Within r2SCAN, Mo1 Si6 Ta2 [C222] is found to have a shortest Si–Si bond length of 2.53 angstrom, a distance between the nearest molybdenum and silicon atoms of 2.56 angstrom and a distance between the nearest tantalum and silicon atoms of 2.59 angstrom.
SrLaAgS3 [Cmcm] was studied in r²SCAN+rVV10 (remark: elastically unstable), where its volumetric mass density equals 4.85 g cm⁻³.